1. Mn5ZnGa2 in I4/mmm, (100) surface, 7.5 Å film: MACE-MPA-0 (machine-learned potential) surface energy per unit area 1.6 J m⁻²
2. ScAu4 in I4/m, #87: BEEF-vdW N(E) within ~0.4 eV of EF 0.310 states/eV per atom